r2SCAN+U+rVV10 run on CoI₂ (I-42d, #122) finished: formation energy = -0.27 eV atom⁻¹; vs experiment: CoI2 (P-3m1): formation enthalpy = -88.7 kJ/mol (298 K)
r2SCAN+D4 run on (CNCl)₂(CO₂) (P-3m1, #164) finished: formation energy = -0.23 eV atom⁻¹
r2SCAN+D4 run on GeAs2S5 (P21) finished: formation energy = -0.22 eV atom⁻¹
DFT-PBE run on CaMg (Pm-3m), no spin finished: formation energy = -0.09 eV atom⁻¹